PBEsol gives monoclinic (P21/c) Hf0.25Zr0.75O2 with Ca on 6.25% of the cation sites and compensating vacancies on 3.12% of the O sites (stress-free, one quasi-random Zr23Hf7Ca2O62 cell) (remark: not checked against measurements) a shortest axis of the pseudocubic unit cell of 5.135 Å, a middle pseudocubic lattice parameter of 5.218 Å and a largest of the three pseudocubic cell lengths of 5.302 Å.
PBEsol predicts that Hf<sub>0.5</sub>Zr<sub>0.5</sub>O<sub>2</sub> + 6.25 at.% Tb (cation basis), orthorhombic Pbca, antipolar, with 1.56% of O sites empty to balance the dopant charge (stress-free, Hf<sub>15</sub>Zr<sub>15</sub>Tb<sub>2</sub>O<sub>63</sub> SQS supercell, one configuration) (remark: not checked against measurements) has a shortest axis of the pseudocubic unit cell of 5.025 Å, a middle pseudocubic lattice parameter of 5.089 Å and a largest of the three pseudocubic cell lengths of 5.248 Å.